Calculated properties

An O atom (bonded to 1 In and 2 Ga; 3.60 Å from the defect) at an O vacancy holding two H (charge +2; as one H on metal and a hydroxyl; the missing O was bonded to 1 In and 2 Ga; nearest metals Ga at 1.6 Å, In at 2.1 Å, Ga at 2.7 Å, Ga at 3.0 Å and In at 3.2 Å) in amorphous In-Ga oxide (In:Ga = 1:1) was studied in r²SCAN (remark: not checked against measurements; a learned potential made the glass; without the cell's charged background, about 0.2 eV higher per unit of positive charge; with the core hole its sign may differ), where its initial-state O 1s binding-energy shift (relative to its element's mean in the defect-free film) equals 0.09 eV and its initial-state O 1s binding-energy shift (relative to the same atom without the defect) equals 0.01 eV.
Within rev-vdW-DF2, WCl5 adsorbed on bare NiAl(110) (coverage 1.08 per nm², intact) is found to have a shortest bond from adsorbate W to surface Ni of 2.41 Å.
The reaction Si-C + H2O → Si-OH + H-C of one molecule with one Si-C bond in amorphous SiBCN with 8% H (modelled as Si28B24N54C8H10) (at one 1.93 Å bond picked for a low transition state, with the attacked Si bonded to 3 N and 1 C, and the leaving C to 2 B and 2 Si at angles of 95°, 112° and 129° to the bond) was studied in r2SCAN+rVV10 (remark: the glass is a bond-switching model; this glass's gap and easiest reactions may be those of defects), where its zero-point correction to the energy of the molecule beside the bond before it reacts (relative to the free gas and the empty glass) equals 0.12 eV and its zero-point correction to the reaction energy (from the free gas and the empty glass) equals 0.11 eV.
Within HSE, lanthanum-doped HfO₂ in the polar Pca2_1 phase, La on 12.5% of cation sites with compensating V_O on 3.12% of O sites (stress-free, Hf₂₈La₄O₆₂ SQS supercell, one configuration) (remark: not checked against measurements; the polar phase is strongly distorted) is found to have a Hill bulk modulus of 177 GPa and a Hill shear modulus of 77 GPa.
CH₃NH(ads) → CH₃(ads) + NH(ads) on Ru(101̄1) was studied in r2SCAN+rVV10//rev-vdW-DF2 (remark: not checked against measurements), where its reaction energy (each species adsorbed separately) equals -1.17 eV.
a free-standing (-111) film of 5 cation layers cut from monoclinic (P21/c) ZrO2 (with 3 NH3 taken up on each face per 44 Å² cell) was studied in one-shot HSE06 on r2SCAN+rVV10 orbitals and geometries (remark: this method missed its lab check; sensitive to the arrangement of H; the k-mesh can miss a band edge), where its ionisation energy (from the bulk band edge, mean of both faces) equals 5.35 eV.
The Hᵢ–Si_{Ga} pair in zinc-blende gallium arsenide (F4̄3m) (charge 0, C3v symmetry, local vibrational mode: the highest of 3, mainly a stretch of Si-H) was studied in HSE06 at r2SCAN's lattice, where its harmonic wavenumber (64-site cell, one k-point) equals 1900 cm-1.
An O atom (of a hydroxyl; neighbours Ga at 1.90 Å (which has 4 O), In at 2.21 Å (6 O); H at 0.976 Å; 0.98 Å from the defect) at interstitial H (charge +1; as a hydroxyl; nearest metals Ga at 2.4 Å, Ga at 2.7 Å, In at 2.8 Å, Ga at 3.1 Å and Ga at 3.4 Å) in amorphous phase of In-Ga-Zn-O with 3:2:1 cation stoichiometry was studied in r²SCAN (remark: not checked against measurements; a learned potential made the glass; without the cell's charged background, about 0.2 eV higher per unit of positive charge; with the core hole its sign may differ), where its initial-state O 1s binding-energy shift (relative to its element's mean in the defect-free film) equals 0.77 eV and its initial-state O 1s binding-energy shift (relative to the same atom without the defect) equals 0.95 eV.
Ga_int inside the layer in free-standing GaTe monolayer was studied in r2SCAN+rVV10 (remark: the same atoms are lower as another defect; not checked against measurements), where its binding energy of the free neutral atom to the sheet (positive if bound) equals 0.94 eV.
Within GGA-PBEsol, a vacant Cu site on the (201̄) surface of C2/m-phase CuAl with mixed Al/Cu termination (ideal cut, cell with β = 125°) (remark: not checked against measurements; a lower form of the defect may exist; another, rearranged cut of this plane is lower; this ideal face wouldn't be stable in equilibrium) is found to have an effective formation energy (against the bulk, stoichiometric crystal at 300 °C) of 0.22 eV.
Within ωB97M-V//r2SCAN+rVV10, Si2Cl6 adsorbed on fluorinated α-Al2O3(0001), with 15.3 bridging F per nm² (coverage 0.73 per nm², intact) (remark: not checked against measurements) is found to have an adsorption energy (negative if bound) of -0.47 eV.
tetragonal P42/nmc HfO₂ with Ce substituting 6.25% of the cations (Hf₃₀Ce₂O₆₄ SQS supercell, one configuration, matched to the polar phase's (111) plane at +3% biaxial strain, own lowest-energy orientation) was studied in GGA-PBEsol (remark: not checked against measurements; the tetragonal cell is distorted, and is tetragonal only on average), where its computed band gap (counting any defect levels) equals 2.13 eV.
one Ru atom on free-standing single-layer 1T-PtSe₂ with one Pt atom removed (at the saddle point for penetration through the sheet) was studied in r2SCAN+rVV10, where its height above the sheet's mid-plane equals 2.19 Å, its Bader charge of Ru equals 0.41 e, its Hirshfeld moment of Ru equals 1.73 μB, its net spin moment equals 2 μB, its shortest Ru-Se distance equals 2.25 Å and its shortest Ru-Pt distance equals 2.65 Å.
the gas-phase reaction ZnCl(NHiPr) → ZnCl + NHiPr was studied in a collision-limit estimate on PBE0-D3(BJ) (remark: not checked against measurements), where its log10 of an upper bound on the high-pressure rate constant in s⁻¹ (200 °C) equals -14.5, its log10 of an upper bound on the high-pressure rate constant in s⁻¹ (300 °C) equals -8.7 and its log10 of an upper bound on the high-pressure rate constant in s⁻¹ (400 °C) equals -4.6.
Within ωB97M-V//ωB97X-D3(BJ), the gas-phase dissociation Si(nPr)Cl3⁻ → SiCl3 + nPr⁻ (remark: not checked against measurements) is found to have a dissociation energy at 0 K of 4.28 eV.
Within r²SCAN, the Hᵢ–Zn_{In} pair in c-indium oxide (charge 0, C1 symmetry, atom: the defect's H, with 1 O as neighbours) is found to have a single-atom (Einstein) wavenumber (stiffest axis, with all other atoms held) of 2771 cm-1, a single-atom (Einstein) wavenumber (middle axis, with all other atoms held) of 1118 cm-1 and a single-atom (Einstein) wavenumber (softest axis, with all other atoms held) of 967 cm-1.
Within optB88-vdW//rev-vdW-DF2, Ir(CH2CHCH2)(CO) adsorbed on Al/Ir-terminated IrAl(110) (remark: the same calculation in rev-vdW-DF2 missed its lab check) is found to have a formation energy (against Ir(s), CH4(g), H2O(g) and H2(g)) of 3.49 eV.
Within PBE0-D3(BJ)//ωB97X-D3(BJ), the gas-phase dissociative electron attachment e⁻ + Mo(CO)2(CNMe) → Mo(CO)2⁻ + CNMe (CNMe: methyl isocyanide) (remark: not checked against measurements) is found to have a thermochemical threshold energy at 0 K of 1.36 eV.
Within r2SCAN ΔSCF on HSE06+D3(BJ) geometries, an O atom (bonded to 2 Hf at 1.93 to 1.96 Å with an angle of 111°; 1.8 Å into the amorphous HfO2 from the interface) in a stack of non-crystalline HfO₂ on top of a single WSe₂ monolayer (remark: atoms' shifts narrowly missed their lab check; one small model of the interface) is found to have a core-level O 1s binding-energy shift (relative to the mean line inside the amorphous HfO2) of -0.86 eV.
Within harmonic transition-state theory on r2SCAN+rVV10//rev-vdW-DF2, CH₃CHCH₃_ads → CH₃CCH₃_ads + H_ads on silicon-terminated NiSi₂(111) (remark: the same calculation in rev-vdW-DF2 missed its lab check on barriers) is found to have a log10 of the forward rate constant in s⁻¹ (200 °C) of -5.5, a log10 of the forward rate constant in s⁻¹ (300 °C) of -2.3, a log10 of the forward rate constant in s⁻¹ (400 °C) of 0.0 and a log10 of the backward rate constant in s⁻¹ (300 °C, per site at unit coverages) of 6.9.
The band of the twist of SiH2 bonded to I and O (mixed with the rock of SiH2 bonded to I and O; one mode per cell) at the reacting site before the step O-SiH2I* + H2O → O-SiH2(OH)* + HI (earlier: SiH2I2 binds at O-H and loses I as HI) on OH-terminated α-cristobalite SiO₂(101) with 4.9 single Si-OH groups per nm² (cell area 1.6 nm²) was studied in rev-vdW-DF2 (remark: not checked against measurements), where its infrared intensity (per cell, field normal to the surface) equals 6.8 km/mol.
chlorine incorporated in place of oxygen in a low-density amorphous InGaZnO₄ network (mass density 4.75 g/cm³) (O site originally coordinated by three Zn at 1.95, 2.00 and 2.05 Å and one In at 2.06 Å) was studied in HSE (remark: a learned potential made the glass; not checked against measurements; one site in one model; includes a lasting rearrangement of the glass), where its transition level below conduction band (+1/-1) equals -0.14 eV.
Within scalar-relativistic r2SCAN, an isolated pair of neutral Xe and Tl atoms (lowest electronic state found) is found to have an energy of the next electron configuration found above the lowest (1 Å apart) of 0.28 eV, an energy of the next electron configuration found above the lowest (1.1 Å apart) of 0.75 eV, an energy of the next electron configuration found above the lowest (3 Å apart) of 0.95 eV, an energy of the next electron configuration found above the lowest (3.25 Å apart) of 0.64 eV and an energy of the next electron configuration found above the lowest (3.5 Å apart) of 0.42 eV.
gaseous Ta(O)H⁺ (doublet, cation of: hydridooxotantalum) was studied in PBE0-D3(BJ)//ωB97X-D3(BJ) (remark: a ground state's spin is unsure), where its electronic energy of the quartet relative to the doublet equals 0.11 eV.
inverse perovskite Ti₃AlN (DFT-r2SCAN optimised crystal structure) was studied in LAK + Boltzmann transport with a constant mean free path (remark: not checked against measurements; the lattice has imaginary phonons at 295 K in one or more functionals), where its transverse orbital magnetoresistance Δρ/ρ (averaged over three axes, with field times mean free path at 100 T nm) equals 2.1 %, its transverse orbital magnetoresistance Δρ/ρ (averaged over three axes, with field times mean free path at 1000 T nm) equals 71 %, its longitudinal orbital magnetoresistance Δρ/ρ (averaged over three axes, with field times mean free path at 100 T nm) equals 1.3 % and its longitudinal orbital magnetoresistance Δρ/ρ (averaged over three axes, with field times mean free path at 1000 T nm) equals 28 %.
TiHCl3 adsorbed on Al-terminated γ-TiAl(110) was studied in RPBE//rev-vdW-DF2 (remark: the same calculation in rev-vdW-DF2 missed its lab check), where its formation energy (against Ti(s), HCl(g) and H2(g)) equals -4.97 eV.
Within LAK on r2SCAN geometries, SiGe (F-43m) with 6.25% of the Si atoms replaced by Sb (1.5×10²¹ cm⁻³) (long-range-ordered alloy, regularly spaced neutral dopants, constrained to the pristine r2SCAN cell, no SO coupling) (remark: not checked against measurements) is found to have a Fermi level above the conduction band edge (undoped host with as many electrons in rigid bands) of 0.348 eV and a density of states at the Fermi level (undoped host with as many electrons in rigid bands) of 7e+21 per eV per cm³.
Within transition-state theory on HSE06-D3(BJ)//r2SCAN+rVV10, the reaction GeCl2(g) + Cl* → GeCl3* (insertion in a surface bond) at a surface Ge atom next to Si on Cl-saturated Si(001)-(2×1) surface (2.36 nm² supercell) (remark: not checked against measurements) is found to have a log10 of the rate constant of crossing the barrier in s⁻¹ (from the adsorbed state, 800 °C) of 8.4 and a log10 of the rate constant of crossing the barrier in s⁻¹ (from the adsorbed state, 1000 °C) of 8.9.
An O atom (bonded to 1 Ga and 2 Zn at 1.82 to 1.97 Å) (the lower in coupling of 2 such) in amorphous gallium-zinc oxide (1:5 Ga:Zn) (no defects, quench #1) was studied in r2SCAN with semicore states (remark: such values missed their lab check; a learned potential made the glass), where its quadrupole coupling C_Q of ¹⁷O equals 5.24 MHz.
Within HSE, a Ga vacancy near the interface of Al2O3 on GaN(0001) (0.8 Å into the GaN from interface 1, the Ga face, (0001), of GaN against Al2O3, at a site bonded to 3 N + 1 O) (remark: one site in one model) is found to have a net spin moment (charge state -2) of 1 μB, a shortest distance across the vacancy, N-N (charge state -2) of 3.46 Å and a largest Hirshfeld spin of one atom, on N (charge state -2) of 0.75 μB.
a pair of neutral Na and Mn atoms in vacuum (interaction energy as a fraction of the bare internuclear repulsion, lowest state identified) was studied in scalar-relativistic r2SCAN (remark: not checked against measurements), where its screening function (0.15 Å apart) equals 0.361, its screening function (0.2 Å apart) equals 0.274, its screening function (0.25 Å apart) equals 0.215, its screening function (0.3 Å apart) equals 0.175, its screening function (0.35 Å apart) equals 0.141 and its screening function (0.4 Å apart) equals 0.111.
Within optB88-vdW//r2SCAN+rVV10, the reaction MoOF4 → MoF4* + O* at a full inhibitor layer of butanethiol (bound by BuSH → C4H9S* + ½ H2; 5.9 per nm²), less one molecule per cell, on bare (110) face of molybdenum (1.54 nm² supercell) (remark: not checked against measurements; the inhibitors move aside, over an unknown barrier) is found to have a reaction energy (from the separated reactants to the adsorbed products) of -3.07 eV.